Simulation summary

At the PET-OMAD-S (machine-learned potential) level, YTi2N3 [I4/mmm] shows a formation energy of -1.75 eV/atom.

At the GAM level, SrAu4Sb4 [I4/m, tetragonal] (remark: doubtful: it includes the strain energy of another functional's geometry) shows a formation energy of -0.06 eV/atom.